Computed values

near-interface Ga vacancy, SiO₂ on the polar faces of GaN, GaN side of interface 2, the N-face (0001̄) of GaN facing SiO₂, 3.9 Å in, 4 N neighbours by DFT-HSE06 (remark: one site in one model; a metastable level; the defect moves or rebonds away from this site; this method missed its lab check; includes rebonding) => vertical level above valence band of GaN (charge +1 to 0) 3.07 eV, relaxation energy after the vertical transition (charge +1 to 0) 2.24 eV, vertical level above valence band of GaN (charge 0 to +1) 0.17 eV, relaxation energy after the vertical transition (charge 0 to +1) 0.66 eV, mass-weighted displacement ΔQ between the charge states (+1/0) 11.5 amu^½ Å